a-InGaZnO₄ at a low density of 5.53 g/cm³, O atom (neighbours Ga at 1.90 Å (which has 4 O), Zn at 1.96 Å (5 O), In at 2.07 Å (4 O); 2.66 Å from the defect) at an O vacancy (charge 0; the missing O was bonded to 4 In; nearest metals In at 2.0 Å, In at 2.1 Å, In at 2.5 Å, In at 2.5 Å and Ga at 3.5 Å) by r2SCAN ΔSCF (remark: not checked against measurements; a learned potential made the glass) → XPS chemical shift ΔE_b of the O 1s level relative to its mean in the defect-free film 0.28 eV
α-cristobalite SiO₂(101) with 4.9 Q³ silanols/nm², C atom (in C7H11HfO2; bonded to H, 2 C and Hf; one of 4 alike) of the adsorbed product of the step O-Hf(MeCp)2(OMe)* + H2O → O-Hf(MeCp)(OH)(OMe)* + MeCpH (earlier: Hf(MeCp)2Me(OMe) binds at O-H and loses Me as CH4), adsorbed at an areal density of 0.61/nm² by r2SCAN on r2SCAN+rVV10 geometries (remark: the product may have lower forms) → Bader charge on C in the ground state -0.12 e, atoms-in-molecules (AIM) charge on C with the core vacancy present and its charge counted -1.29 e, adsorbate Bader electron gain in the core-hole state (overstates charge transfer) 0.09, full span of initial-state C 1s XPS shifts within the set of like atoms (highest − lowest) 0.16 eV
Be and Sn co-doped wurtzite AlN (4.17% and 4.17% of cation sites, respectively), no applied stress, one SQS realization with cell contents Al₄₄Be₂Sn₂N₄₈, uniformly poled (one domain) by hybrid DFT (HSE06) (remark: not checked against measurements) → elastic constant C11 395 GPa, elastic constant C12 137 GPa, elastic constant C13 108 GPa, elastic constant C33 373 GPa, elastic constant C44 119 GPa
SiH₂OCH(CH₂N(CH₃)₂)(CH₃)_ad → dmap_ad + SiH₂_ad at the (100) surface of Ni₂Si (δ phase, Ni-terminated, b < a < c), dmap: 1-dimethylamino-2-propoxide by harmonic transition-state theory on r2SCAN+rVV10//rev-vdW-DF2 (remark: the same calculation in rev-vdW-DF2 missed its lab check on barriers; a much lower path may exist) → log10 of the rate constant of the forward reaction in s⁻¹ at 200 °C 0.9, log10 of the rate constant of the forward reaction in s⁻¹ at 300 °C 3.0, log10 of the rate constant of the forward reaction in s⁻¹ at 400 °C 4.5, log10 of the reverse rate constant in s⁻¹ at 300 °C, per site at unit coverages 5.9
V_O–2H complex near the interface of a-Al₂O₃ on a-InGa₃Zn₂O₈, 0.4 Å from interface 2 on the amorphous Al₂O₃ side by TASK (remark: one site in one model; shallow levels aren't counted; the passivant doesn't stay bonded at the defect; includes a wider rearrangement of the stack) → preferred charge state for a Fermi level at the valence band top of amorphous InGa₃Zn₂O₈ 4 e, most stable charge state when E_F lies at the CBM of a-InGa₃Zn₂O₈ 0.00 e
ZrO₂ with an amorphous structure, reaction Zr-O + NH3 → Zr-NH2 + H-O of one molecule with one Zr-O bond, lowest value found among bonds of this type by r2SCAN+rVV10 (remark: barely checked against measurements; a learned potential made the glass; probably about 0.2 eV too low, to judge by coupled cluster on molecules; the search is unsure in glasses with a metal; the molecule may have easier ways to react; the attacked bond doesn't fully break) → transition state energy E_TS (referenced to the free gas and pristine glass) 0.21 eV
gas-phase dissociative electron attachment e⁻ + GaH2(NEt2) → GaH(NEt2) + H⁻ by PBE0-D3(BJ)//ωB97X-D3(BJ) (remark: not checked against measurements) → 0 K thermochemical threshold energy 2.74 eV
loss of one H atom from adsorbed SiH₂Cl₂ to the Ni/Si-terminated NiSi(111) surface, leaving SiHCl₂* and H* by harmonic transition-state theory on optB88-vdW//rev-vdW-DF2 (remark: the same calculation in rev-vdW-DF2 missed its lab check on barriers) → log10 of the rate constant of the forward reaction in s⁻¹ at 200 °C 8.9, log10 of the rate constant of the forward reaction in s⁻¹ at 300 °C 9.3, log10 of the rate constant of the forward reaction in s⁻¹ at 400 °C 9.7, log10 of the reverse rate constant in s⁻¹ at 300 °C, per site at unit coverages -0.8, reactive sticking coefficient at 300 °C (log10) -2.4
elementary step AlCl* → Al* + Cl* on Al/Co-terminated CoAl(110) by RPBE//rev-vdW-DF2 (remark: this method puts whole depositions too far uphill) → ΔE_rxn (species adsorbed separately) 0.92 eV
Al segregated at the Σ9 (221)[11̄0] symmetric tilt grain boundary in fcc Ir, substitutional at an Ir site 0.6 Å from the GB plane, one solute per 0.89 nm² by DFT (r2SCAN) (remark: this method missed its lab check) → segregation energy ΔE_seg from a bulk Ir substitutional site (negative if bound) 0.21 eV
a-In-Ga-O (cation ratio In:Ga = 3:1), O atom (neighbours Ga at 1.86 Å (which has 5 O), In at 2.07 Å (5 O), In at 2.17 Å (6 O)), undefected host, quenched structure no. 4, broadening width 1 eV, energies corrected to reproduce the experimental peak in ZnO by r2SCAN with a full core hole (remark: not checked against measurements; a learned potential made the glass) → oxygen K-edge photoabsorption cross section at peak 1 of 4 0.90 Mb, σ_peak (O K-edge, 2nd of 4 peaks) 0.91 Mb, O K-edge XANES peak cross-section (peak 3 of 4) 0.70 Mb, cross section at the 4th of 4 maxima in the O K-edge XANES 0.57 Mb
gaseous Hf(NEtMe)4, name: tetrakis(ethylmethylamido)hafnium (TEMAH) by ωB97X-D3(BJ) → Hirshfeld charge of the hafnium atom 0.68 e, least positive Hirshfeld charge on one ethylmethylamido ligand -0.17 e, most positive Hirshfeld charge on one ethylmethylamido ligand -0.16 e
AlN with 16.7% cation-site Gd doping in the layered-hexagonal (h-BN-type) phase, layers held planar, wz (0001) in-plane lattice, ε_∥ = +3%, 1 SQS, Al₄₀Gd₈N₄₈ by DFT (LDA) (remark: not checked against measurements) → unit-cell edge length a 3.304 angstrom, lattice constant c 4.482 angstrom
a-In-Ga-O (cation ratio In:Ga = 1:2), Ga atom (bonded to 6 O; 3.62 Å from the defect) at an O vacancy holding two H (charge +2; as one H on metal and a hydroxyl; the missing O was bonded to 4 Ga; nearest metals Ga at 1.8 Å, Ga at 2.0 Å, Ga at 2.2 Å, Ga at 2.2 Å and Ga at 3.3 Å) by DFT (r2SCAN) (remark: not checked against measurements; a learned potential made the glass; without the cell's charged background, about 0.2 eV higher per unit of positive charge; with the core hole its sign may differ) → initial-state contribution to the Ga 1s binding energy shift from the average over Ga atoms in the defect-free film -0.39 eV, initial-state contribution to the Ga 1s binding energy shift, referenced to the same atom with no defect present 0.02 eV
gas-phase ion-pair process e⁻ + TaCl₄(OAc) → TaCl₄⁺ + OAc⁻ + e⁻ by r2SCAN-D4//ωB97X-D3(BJ) (remark: not checked against measurements) → 0 K thermochemical threshold energy 8.28 eV
corundum (aluminum oxide), Vac_Al–C_Al pair, charge 0, spin 1, about C1 symmetry, nucleus: C with 3 O at 1.28 to 1.29 Å, part of the defect, 6.52 Å from the atom with the most spin by DD-PBE0 on HSE06 geometries (remark: the ground state is unsure) → isotropic HFCC for ¹³C 0.01 MHz, dipolar ¹³C hyperfine coupling constant T (A∥ = a_iso + 2T) 0.38 MHz, integrated spin magnetization in the atom's Voronoi volume 0.000 electrons
AlCl₃ on hydroxylated m-HfO₂(1̄11) (2.3 terminal OH, 2.3 bridging OH, 2.3 H₂O per nm²), not dissociated, surface concentration 0.76E14 cm-2 by rev-vdW-DF2//r2SCAN+rVV10 (remark: not checked against measurements; counts from the monomer, though the vapour can be largely dimers; a bond of the surface opens) → adsorbate binding energy E_b (more negative = stronger binding) -2.56 eV
anatase TiO2 with 5 Zr for Ti in 8 formula units, one quasi-random cell, stress-free, space group P2, the ideal anatase cell's axes a ≤ b by DFT (LDA) (remark: not checked against measurements) → unit-cell edge length a 3.881 angstrom, b 3.881 angstrom, lattice parameter c 10.225 angstrom, V_f.u. 38.49 Å3, maximum deviation from 90° of the angles between lattice vectors 0.4 degrees
gas-phase reaction Se(NEt2)2 + H2O → Se(NEt2)(OH) + HNEt2 by ωB97M(2)//PBE0-D3(BJ) (remark: not checked against measurements) → ΔrH(298 K) 21.6 kJ mol⁻¹
neutral Mn atom interacting with a neutral As atom in vacuum, classical trajectories on the repulsive branch of the lowest potential curve found, at the stated c.m. energy by scalar-relativistic CCSD(T) (remark: not checked against measurements; less sure, as one determinant describes the pair poorly) → transport cross-section σ_tr at E = 100 eV 3.76 Å², transport cross-section σ_tr at E = 300 eV 2.32 Å², transport cross-section σ_tr at E = 1000 eV 1.19 Å²
vasilite (Pd₁₆S₇), r²SCAN geometry by LAK → ballistic-limit conductance per cross-sectional area, current crossing the (001) plane 0.266 ×10¹⁵ S/m², ballistic-limit conductance per cross-sectional area, current crossing the (110) plane 0.272 ×10¹⁵ S/m², ballistic-limit conductance per cross-sectional area, current crossing the (111) plane 0.269 ×10¹⁵ S/m²
hexagonal tantalum nitride (P6̄m2), freestanding [0001]-oriented nanowire, 0.62 nm in diameter,, 8-atom Ta₄N₄ repeat unit by DFT (r2SCAN) (remark: partly reconstructed from the ideal cut; magnetic here, unlike the bulk, perhaps spuriously) → mean change in bond length after relaxation, relative to the as-cut structure 2.4 %, maximum internuclear distance across the wire 4.6 angstrom
cadmium-doped wurtzite ZnO (8.33% of cation sites), relaxed lattice parameters and positions (zero stress), one Zn₄₄Cd₄O₄₈ SQS, no configurational averaging by DFT-PBEsol (remark: the same calculation in r2SCAN+rVV10 missed its lab check; the gap is narrow, which makes responses unsure) → high-frequency dielectric constant perpendicular to the c axis 5.68, out-of-plane optical dielectric constant (parallel to c) 5.68
amorphous mixed oxide of indium, gallium and zinc in the atomic proportions 2:1:1, O atom (bonded to 1 In and 2 Ga at 1.82 to 2.13 Å), defect-free quenched configuration #1 by HSE06 on r2SCAN geometries (remark: such values missed their lab check; a learned potential made the glass) → ¹⁷O quadrupolar coupling constant C_Q 3.70 MHz
β-Si3N4(0001) with 6.0 NH2 and 6.0 NH per nm², etch step (*N)2(*NH)Si(OH) + HF(g) + H2O(g) → (*N)2SiF(OH)···*NH2 + H2O(g) (HF adding across the Si-N back bond (to *NH), with H2O as the proton's relay), 1.50 nm² cell by rev-vdW-DF2//r2SCAN+rVV10 (remark: r2SCAN+rVV10 missed its lab check on barriers; a better way to the gas may need less) → overall activation energy (maximum energy rise from any state to any later state, desorption included) 1.88 eV
tetragonal dizirconium silicide (I4/mcm), r²SCAN geometry by r2SCAN+SOC → ballistic-limit conductance per cross-sectional area, current crossing the (001) plane 0.522 ×10¹⁵ S/m², ballistic-limit conductance per cross-sectional area, current crossing the (100) plane 0.295 ×10¹⁵ S/m², ballistic-limit conductance per cross-sectional area, current crossing the (110) plane 0.291 ×10¹⁵ S/m², ballistic-limit conductance per cross-sectional area, current crossing the (101) plane 0.459 ×10¹⁵ S/m², ballistic-limit conductance per cross-sectional area, current crossing the (111) plane 0.421 ×10¹⁵ S/m²
OH/H-terminated Si(100)-(2×1) (one of each per dimer, all OH on the same side of the dimer row), surface Si atom (bonded to H and 2 Si, and to C of the adsorbate; 1.5 Å below the adsorbate-free surface's top heavy atom) beside reacted hexafluorobutadiene (split into C4F5 (on Si) and F (on Si)), adsorbed at an areal density of 0.85/nm² by r2SCAN+rVV10 (remark: other products may be lower) → interatomic distance between bonded Si and H atoms 1.50 angstrom, minimum bond distance r_min(Si–Si) 2.34 angstrom, longest Si-Si bond distance 2.36 angstrom, surface–adsorbate Si–C bond length 1.89 angstrom
reactant complex of the gas-phase abstraction Ir(acac)(CO)2 + OH → Ir(CH3C(O)CHC(CH2)O)(CO)2 + H2O, doublet; acac: acetylacetonate by r2SCAN-D4//ωB97X-D3(BJ) (remark: not checked against measurements) → enthalpy change from the free reactants at 298 K -118.5 kJ mol⁻¹
wurtzite AlN (P63mc), interstitial Ru by hybrid DFT (HSE06) (remark: a lower state may be missing; not converged with the cell's size; less sure for a partly filled d or f shell; the host's gap may be too narrow; this method missed its lab check) → double acceptor level (−/2−) above E_v 4.93 eV, double acceptor level (−/2−) below E_c 0.67 eV
O-doped Σ7 (213̄0)[0001] symmetric tilt grain boundary of hcp Ru, solute coverage of one atom per 0.61 nm² by DFT (r2SCAN) (remark: not checked against measurements; the host has moments that may be an artifact) → energy to move an interstitial solute from bulk Ru to the free surface, solute as found on cleavage (negative if bound) -4.04 eV
amorphous In-Ga-Zn oxide (In:Ga:Zn = 1:3:6), Zn atom (neighbours O at 1.85, 1.90 and 1.91 Å; nearest metal Zn at 2.97 Å; 2.32 Å from the defect) at an O vacancy (charge +2; the missing O was bonded to 1 In, 2 Ga and 1 Zn; nearest metals Zn at 2.3 Å, In at 2.6 Å, Ga at 2.8 Å, Ga at 2.9 Å and Ga at 3.1 Å) by DFT (r2SCAN) (remark: not checked against measurements; a learned potential made the glass; without the cell's charged background, about 0.2 eV higher per unit of positive charge; with the core hole its sign may differ) → initial-state contribution to the Zn 1s binding energy shift from the average over Zn atoms in the defect-free film 0.94 eV, initial-state contribution to the Zn 1s binding energy shift, referenced to the same atom with no defect present 0.82 eV
dissociative ionization of gaseous GeCl₂(NH₃) by electron impact to give GeCl₂ + NH₃⁺ + 2 e⁻ by B2GP-PLYP-D3(BJ)//ωB97X-D3(BJ) (remark: not checked against measurements) → 0 K thermochemical threshold energy 10.90 eV